Computed values

LaAgTe (P4/nmm), ε = +1.5% along [100], all other strain components zero by PET-MAD-S 1.6 (machine-learned potential) (remark: without LO-TO splitting) => highest zone-center phonon 128 cm-1
Pb3ZnSeTe3 (Amm2) by hybrid DFT (HSE06) => lowest optical phonon at the zone centre (negative if imaginary) 21.35 cm⁻¹
Ti3In (I4/mmm), uniaxial [001] strain of +2% by DFT (r2SCAN) => lowest optical phonon at the zone centre (negative if imaginary) 127.5 cm⁻¹
ordered NaIn0.5Ga0.5H2 (Amm2), uniaxial [001] strain of +0.8% by PET-OMat-S (machine-learned potential) => volume 16.9 Å³/atom